DFT results

r2SCAN+D3(BJ) gives monoclinic NbW3S4Te4 (No. 6) a mean density of states in a window of roughly ±0.4 eV centred on EF of 0.290 states/eV per atom.